DFT results

OH-terminated α-cristobalite SiO₂(101) with 4.9 single Si-OH groups per nm², band of the Si-O stretch of OH bonded to Si (mixed with the motion of the slab's own bonds; 2 modes per cell) at the reacting site before the step O-HfCl3* + tBuOH → O-HfCl2(OtBu)* + HCl (earlier: HfCl4 binds at O-H and loses Cl as HCl), simulation cell of 1.6 nm² by r2SCAN+rVV10 (remark: such values missed their lab check in r2SCAN+rVV10) => intensity-weighted centroid of the harmonic frequencies 983 cm^-1, harmonic wavenumber after deuteration (H → D) 958 cm^-1